1. YAu5 (F-43m): GGA-PBEsol K0 145 GPa
2. K2NaOI (P4/mmm, No. 123): GGA-PBEsol E_form -1.3 eV atom⁻¹
3. InGa2Al2P5 (Cm, No. 8): GGA-PBEsol cell volume per atom 21 Å³/atom
4. Ag2In2TeSe3 (C2, No. 5): HISS computed Eg 1.4 eV
5. B19 TiPt (Pmma), +4.5% uniaxial strain along [001], other dimensions held: PBEsol+DMFT computed Eg 0.0 eV
6. Ti2NbAl5 (Pmmm): GGA-PBEsol θD from the mean sound velocity 584.0 K
7. Ti4AuSiN2 (P-6m2, No. 187): GGA-PBEsol lowest q = 0 optical phonon frequency ν_opt (minus sign if imaginary) 84.73 cm^-1, ρph(300 K) in the ab plane 22.64 micro-ohm cm, c-axis ρe-ph at 300 K 102.1 micro-ohm cm, λ 0.313, electron mean free path at 300 K 6.494 nm
8. TiAuIn (P63/mmc, No. 194): HSE C33 208.6 GPa, C44 35.04 GPa, isotropic Poisson ratio (VRH) 0.333, longitudinal sound speed in the polycrystalline material 4.200 km/s, transverse elastic wave velocity in the polycrystal 2.103 km/s, θD from the mean sound velocity 266.0 K
9. Pt4Au (I4/m, No. 87): r²SCAN near-Fermi-level density of states (DOS, window half-width ≈ 0.2 eV) 1.317 states/eV per atom
10. MgScNO (Pmma, No. 51): r²SCAN (remark: without LO-TO splitting) highest phonon wavenumber at q = 0 (without LO–TO splitting) 585 cm^-1
11. TiGeP2O (Cc, No. 9): HSE (remark: doubtful: two programs disagree under PBEsol) unit-cell parameter b 6.730 Å
12. PdAg3 (Pm-3m, No. 221): vdW-DF3-opt2 Fermi velocity averaged over the Fermi surface 9.081 10⁵ m/s